{"compound": "GaP3O9 (gallium metaphosphate)", "space_group": "Cc, no. 9", "method": "DFT-r2SCAN", "square of the largest thickness-shear coupling factor k [%]": 0.4, "maximum effective transverse piezoelectric stress constant of a clamped thin film [C m⁻²]": 0.13, "energy harvesting figure of merit in the optimum orientation [GPa]": 0.33}
{"compound": "ScAlV2O6", "space_group": "P1", "method": "r²SCAN+U and HSE06", "square of the largest thickness-shear coupling factor k [%]": 6.0, "maximum effective transverse piezoelectric stress constant of a clamped thin film [C m⁻²]": 1.36, "energy harvesting figure of merit in the optimum orientation [GPa]": 13.8}
{"compound": "Li2SrGeS4", "space_group": "I-42m, no. 121", "method": "DFT-r2SCAN", "square of the largest thickness-shear coupling factor k [%]": 2.8, "maximum effective transverse piezoelectric stress constant of a clamped thin film [C m⁻²]": 0.46, "energy harvesting figure of merit in the optimum orientation [GPa]": 2.4}
{"compound": "CrN2 (chromium dinitride)", "space_group": "P-6m2, no. 187", "method": "DFT-r2SCAN", "square of the largest thickness-shear coupling factor k [%]": 4.5, "maximum effective transverse piezoelectric stress constant of a clamped thin film [C m⁻²]": 1.71, "energy harvesting figure of merit in the optimum orientation [GPa]": 15.3}
{"compound": "ZnTe", "space_group": "P6422", "method": "r²SCAN+rVV10 and r²SCAN", "square of the largest thickness-shear coupling factor k [%]": 1.3, "maximum effective transverse piezoelectric stress constant of a clamped thin film [C m⁻²]": 0.50, "energy harvesting figure of merit in the optimum orientation [GPa]": 1.9}
{"compound": "NaPt2Se3", "space_group": "P63mc, no. 186", "method": "DFT-r2SCAN", "square of the largest thickness-shear coupling factor k [%]": 0.3, "maximum effective transverse piezoelectric stress constant of a clamped thin film [C m⁻²]": 0.08, "energy harvesting figure of merit in the optimum orientation [GPa]": 0.05}
{"compound": "HoHSe", "space_group": "P-6m2, no. 187", "method": "DFT-r2SCAN", "square of the largest thickness-shear coupling factor k [%]": 1.3, "maximum effective transverse piezoelectric stress constant of a clamped thin film [C m⁻²]": 0.41, "energy harvesting figure of merit in the optimum orientation [GPa]": 1.4}
{"compound": "CuAlGeSe4", "space_group": "I-4, no. 82", "method": "DFT-r2SCAN", "square of the largest thickness-shear coupling factor k [%]": 0.2, "maximum effective transverse piezoelectric stress constant of a clamped thin film [C m⁻²]": 0.09, "energy harvesting figure of merit in the optimum orientation [GPa]": 0.09}